DFT results

At the r²SCAN level, ZnCa₂N in Cmcm shows an enthalpy of formation of -0.7 eV/atom.